Computed values

Within DFT (PBEsol), HfTiNb₂N₄ (P2/m, no. 10) ([010] axis strained by +2%, remaining dimensions unchanged) is found to have an electronic density of states near the Fermi level (within about 0.2 eV) of 0.406 states/eV per atom, a strain energy per atom of 6.388 meV per atom and a uniaxial stress (+ tensile, − compressive) of 9.988 GPa.
hcp Rh (P63/mmc) (at 3 GPa) was studied in DFT (PBEsol), where its electronic density of states near the Fermi level (within about 0.2 eV) equals 1.589 states/eV per atom and its ⟨vF⟩ equals 3.959 10⁵ m/s.
Within DFT (PBEsol), Zr₄CoCu (I422, no. 97) (using the Zr₄CoAu cell parameters) is found to have an electronic density of states near the Fermi level (within about 0.2 eV) of 1.228 states/eV per atom.
PdPtTe₂ (P3̄m1, no. 164) was studied in TPSS, where its electronic density of states near the Fermi level (within about 0.2 eV) equals 0.500 states/eV per atom.
Within DFT (PBE), Tl₄AsF (R3̄m, no. 166) (uniaxial strain ∥ [112̄0]: +3%) is found to have an electronic density of states near the Fermi level (within about 0.2 eV) of 0.374 states/eV per atom.
Within DFT (PBEsol), LiIn3O2 (R-3m) is found to have an electronic density of states near the Fermi level (within about 0.2 eV) of 0.483 states/eV per atom, an elastic modulus C11 of 59.57 GPa, an elastic modulus C12 of 50.25 GPa, an elastic modulus C13 of 47.29 GPa, an elastic modulus C33 of 74.29 GPa and an elastic modulus C44 of 1.00 GPa.
Within LAK, Mg₂ScSbO₂ (I4/mmm, no. 139) (under an applied pressure of 4 GPa) is found to have an electronic density of states near the Fermi level (within about 0.2 eV) of 0.020 states/eV per atom.
Within BLYP, LiGa3 (Pm-3m) is found to have an electronic density of states near the Fermi level (within about 0.2 eV) of 0.431 states/eV per atom, a G_Hill of 8.21 GPa, a modulus of elasticity (Hill average) of 22.58 GPa, an elastic modulus C11 of 44.80 GPa, an elastic modulus C12 of 22.69 GPa and an elastic modulus C44 of 6.72 GPa.
ZrTe2 (P-3m1) (-0.5% biaxial strain in the (0001) plane) was studied in TPSS, where its electronic density of states near the Fermi level (within about 0.2 eV) equals 0.334 states/eV per atom and its ⟨vF⟩ equals 5.571 10⁵ m/s.
Within DFT (PBEsol), IrRh (P3̄m1, no. 164) (using the IrPt cell parameters) is found to have an electronic density of states near the Fermi level (within about 0.2 eV) of 1.527 states/eV per atom.
Within DFT (LDA), FeCoNi (P3m1, no. 156) ([0001] axis strained by +2%, remaining dimensions unchanged) is found to have an electronic density of states near the Fermi level (within about 0.2 eV) of 1.394 states/eV per atom, a ⟨vF⟩ of 2.380 10⁵ m/s, a spin polarization P close to the Fermi level of -43.01 % and a largest atomic spin magnetic moment of 2.137 μ_B.
Within DFT (PBEsol), a sheet of TiVO₄ is found to have an electronic density of states near the Fermi level (within about 0.2 eV) of 0.565 states/eV per atom and a spin polarization P close to the Fermi level of 99.89 %.